First-principles data

compound; space group; theory; density of states within about 0.2 eV of the Fermi level [states/eV per atom]
Ti-Ta-Re compound Ti₂TaRe₃; P3m1; LDA; 0.648